Computed values

formula	case	functional	remark	segregation energy from a substitutional site in bulk Mo (negative if bound) [eV]
Zr at the Σ11 (332)[1-10] STGB in bcc Mo	solute replacing Mo at 2.5 Å from the GB plane, coverage of 1 atom per 0.93 nm²	DFT-r2SCAN	this method missed its lab check	-0.46